Simulation summary

InAuNb9 (space group I4mm, No. 107), spin-orbit: if heavy; Eliashberg theory (on r2SCAN's linear response, with PBEsol's spin-orbit correction); ξ0 (clean limit) 42 nm; r2SCAN pairing gap variation over the Fermi surface, with spin-orbit correction if any 39 %; r2SCAN λ⟨ω²⟩ with spin-orbit correction where applied 234 meV²
PaGe2 (space group Cmmm), spin-orbit: if heavy; Eliashberg theory (on r2SCAN's linear response, with PBEsol's spin-orbit correction); ξ0 (clean limit) 167 nm; r2SCAN λ⟨ω²⟩ with spin-orbit correction where applied 134 meV²
ReTi2Zr6 (space group C2/m, No. 12), spin-orbit: if heavy; Eliashberg theory (on r2SCAN's linear response, with PBEsol's spin-orbit correction); ξ0 (clean limit) 14 nm; r2SCAN pairing gap variation over the Fermi surface, with spin-orbit correction if any 37 %; r2SCAN λ⟨ω²⟩ with spin-orbit correction where applied 259 meV²
InAuNb8 (space group Cmmm, No. 65), spin-orbit: if heavy; Eliashberg theory (on r2SCAN's linear response, with PBEsol's spin-orbit correction); ξ0 (clean limit) 27 nm; r2SCAN pairing gap variation over the Fermi surface, with spin-orbit correction if any 38 %; r2SCAN λ⟨ω²⟩ with spin-orbit correction where applied 244 meV²